Simulation summary

Crystal; Space group; System; Theory; Remark; Shortest As–C interatomic distance [Å]; Spring constant for stretching between arsenic and the closest carbon atom [eV/Å²]; d(As–C) for the 2nd–3rd nearest C atoms [Å]; As–C stretching force constant for the 2nd to 3rd nearest C atoms [eV/Å²]; d(As–C) for the 4th nearest C atom [Å]; As–C stretching force constant for the 4th nearest C atom [eV/Å²]
C; Fd-3m; interstitial As, charge +1, 2 unpaired electrons; PBEsol; from a small supercell, whose images affect the defect strongly; 1.72; 32.8; 1.76; 29.5; 1.78; 27.0